Computed values

| Crystal | System | Functional | Remark | Result |
|---|---|---|---|---|
| amorphous GaZnO_x (Ga/Zn = 2/1) | O atom (neighbours Ga at 1.83 Å (which has 4 O), Ga at 1.93 Å (4 O), Ga at 2.11 Å (5 O); 1.51 Å from the defect) at an O vacancy (charge +2; the missing O was bonded to 3 Ga; nearest metals Ga at 1.9 Å, Ga at 1.9 Å, Ga at 2.1 Å, Ga at 3.2 Å and Zn at 3.5 Å) | LAK ΔSCF on r²SCAN geometries | not checked against measurements; a learned potential made the glass; includes a lasting rearrangement of the glass; without the cell's charged background, about 0.2 eV higher per unit of positive charge | O 1s core-level binding energy shift relative to the O average in the defect-free film 0.45 eV |
| Si₃N₄ with an overlayer of SiO₂ | O atom (bonded to 1 Si at 1.66 Å and 1 As at 1.80 Å with an angle of 115°; bonded to the added As; 1.0 Å into the amorphous Si3N4 from the interface) at a Si dangling bond (backed by two N and one O) with As in place of the Si (charge 0; 0.4 Å into the amorphous Si3N4 from the interface) in a stack | PBEsol ΔSCF on HSE06 geometries | atoms' shifts narrowly missed their lab check; one small model of the interface | ΔBE (O 1s, same atom, with defect minus without) -0.58 eV; initial-state term of ΔEB(O 1s) relative to the same atom in the defect-free model 0.00 eV; final-state (screening) contribution to the O 1s binding energy shift relative to the same atom in the defect-free structure -0.58 eV |
| gaseous phenol | O atom (bonded to H and C), free molecule | all-electron r²SCAN ΔSCF on r²SCAN+rVV10 geometries | - | ΔEB(O 1s) relative to O bound to 2 H in H₂O(g) -0.54 eV |
| baddeleyite (O₂Zr) | Al–La complex (AlZr–LaZr), charge -2, atom: O with 1 Al at 1.84 Å, 1 Zr at 2.07 Å and 1 La at 2.32 Å, 1.8 Å from the defect | HSE06 ΔSCF on r²SCAN geometries | such values missed their lab check | O 1s core-level shift relative to the same site in the perfect crystal -0.93 eV; O 1s core-level shift with respect to the site-averaged pristine bulk value -1.18 eV |
| pristine monoclinic HfO₂(001) | O atom (bonded to O and 2 Hf of the surface) of adsorbed atomic O, 0.95 nm⁻² coverage | PBEsol ΔSCF on r²SCAN+rVV10 geometries | not checked against measurements; the surface is metastable, as it has a lower form; less sure, as electrons probably drifted into a level that the hole pulls down | ΔEB(O 1s) relative to O bound to 2 H in H₂O(g) -1.99 eV |
| amorphous InGaO_x (In/Ga = 1/2) | O atom (neighbours Ga at 1.88 Å (which has 4 O), Ga at 1.93 Å (4 O), In at 2.12 Å (6 O); 2.1 Å from the defect) at an O vacancy (charge +2; the missing O was bonded to 3 In and 1 Ga; nearest metals Ga at 2.3 Å, In at 2.3 Å, In at 2.4 Å, In at 2.7 Å and Ga at 2.9 Å) | r²SCAN ΔSCF | not checked against measurements; a learned potential made the glass; without the cell's charged background, about 0.2 eV higher per unit of positive charge | O 1s core-level binding energy shift relative to the O average in the defect-free film 0.60 eV |
| amorphous InZnO_x (In/Zn = 1/5) | O atom (of a hydroxyl; neighbours Zn at 1.98 Å (which has 4 O), Zn at 2.01 Å (5 O), Zn at 2.14 Å (5 O); H at 0.968 Å; 0.97 Å from the defect) at interstitial H (charge -1; as a hydroxyl; nearest metals Zn at 2.2 Å, Zn at 2.3 Å, Zn at 2.4 Å, Zn at 2.4 Å and Zn at 2.5 Å) | r²SCAN ΔSCF | a learned potential made the glass; metals trap two of the electrons, and in HSE06 such forms are almost never as stable as charge +1; includes a lasting rearrangement of the glass; without the cell's charged background, about 0.2 eV higher per unit of positive charge | O 1s core-level binding energy shift relative to the O average in the defect-free film 1.00 eV |
| amorphous HfO2 on monolayer WS2 | O atom (bonded to 3 Hf at 2.04 to 2.51 Å; 1.9 Å from the defect's centre; 2.8 Å into the amorphous HfO2 from the interface) at an O vacancy (charge +2; 2.1 Å into the amorphous HfO2 from the interface) in a stack | HSE06 ΔSCF on HSE06+D3(BJ) geometries | atoms' shifts narrowly missed their lab check; one small model of the interface; includes a wider rearrangement of the stack | O 1s binding energy shift relative to the average inside the defect-free amorphous HfO₂ 0.44 eV |